DFT results

Q: What does r2SCAN+rVV10 give for AgGaLa2Te5 [Cmc21, #36]?
A: The distance to the next valence band is 0.03 eV.

Task: estimate the DFT (r2SCAN) result for LaY7O12 [C2/c].
Answer: elastic constant (C46) 0.2 GPa

Q: What does DFT (r2SCAN) give for CaPd2SbSn [P4/nmm, #129]?
A: The wavelength (dip in reflectance) is 440 nm and the reflectance (dip in reflectance) is 23 %.

Task: estimate the DFT (r2SCAN) result for Cl3NdO12 [P63/m, #176].
Answer: distance to the next valence band 0.00 eV

Q: What does r2SCAN+rVV10 give for C10H10Br2CdN2 [Pnnm, #58]?
A: The electron density of states mass is 9.0 m_e, the effective density of conduction states at 300 K is 6.7e+20 per cm³, the distance to the next conduction band is 0.00 eV, the hole mass is 1.2 m_e, the hole density of states mass is 4.3 m_e and the effective density of valence states at 300 K is 2.2e+20 per cm³.

Task: estimate the DFT (r2SCAN) result for CSc2 [P-31m, #162].
Answer: formation energy -0.47 eV/atom

Task: estimate the r2SCAN+U result for AcF6Ni [C2/m, #12].
Answer: other spins edge below the valence band top 0.91 eV and other spins edge above the conduction band bottom 1.48 eV

Task: estimate the r2SCAN+U result for AsCuO4Tl [C2/c, #15].
Answer: electrons per atom (filled shells, Tl 6s) 1.8, band centre from the valence band top (filled shells, Tl 6s) -2.55 eV, electrons per atom (filled shells, Tl 6p) 0.6, band centre from the valence band top (filled shells, Tl 6p) -2.46 eV, electrons per atom (filled shells, Cu 3d) 9.2 and band centre from the valence band top (filled shells, Cu 3d) -3.68 eV